Calculated properties

Measurements on S3 Sb2 (Pnma) find a density of 4.562 g/cm³. Calculations on S3 Sb2 (C2/m, no. 12) with PBE+D3(BJ) yield a density of 4.733 g/cm^3, an average nearest-neighbor distance ⟨d$_{NN}$⟩ of 2.514 angstrom, a cell parameter a of 14.02 angstrom, a lattice constant b of 3.796 angstrom, a unit-cell parameter c of 9.005 angstrom and a cell angle beta (conventional cell) of 95.66 °.
Calculations on N2 O1 Si2 (Cmc2$_{1}$, no. 36) (+2% biaxial strain in the (001) plane) with HSE06@PBE yield a calculated band gap of 6.2 eV.